DFT results

When C₈H₄Cu₃IN₈ in C2/m is calculated with r2SCAN+rVV10, the per-atom electron population of the occupied H(1s) states is 0.7, the centroid of the occupied H 1s PDOS (E_VBM = 0) is -6.90 eV, the per-atom electron population of the occupied I(5p) states is 5.5 and the centroid of the occupied I 5p PDOS (E_VBM = 0) is -3.05 eV.
When Rb2P2S6 in Immm is calculated with r2SCAN+rVV10, the energy separation ΔE to the next valence band is 0.14 eV.
When Na₂ZnU₂(C₂O₄)₆·4H₂O in P-1 is calculated with HSE, the calculated smallest direct gap is 3.33 eV.
We ran r2SCAN+U on K2AgNpCl8 in P2/m and found that its ΔE_hull is 69 meV atom⁻¹ and its mass density is 3.13 g/cm³.